Computed values

Crystal & Space group & Case & Theory & Result \\
\hline
c-Zr3N4 & I-43d & temperature: 300, carriers: electrons, doping: 19 & r²SCAN & ratio of the best axis's peak power factor with electrons at 300 K by AMSET to the worst axis's at that doping 1.0; peak figure of merit with electrons at 300 K for an assumed lattice 0.51; electrons' deformation potential 0.9 eV; electronic permittivity, as AMSET was given it 11.2; static permittivity, as AMSET was given it 44.0 \\
rhombohedral PtPd₃Cs₂Se₆ & R-3m & temperature: 300, carriers: electrons, doping: 19 & r²SCAN & ratio of the best axis's peak power factor with electrons at 300 K by AMSET to the worst axis's at that doping 2.9; peak figure of merit with electrons at 300 K for an assumed lattice 1.06; electrons' deformation potential 1.1 eV; electronic permittivity, as AMSET was given it 8.7 \\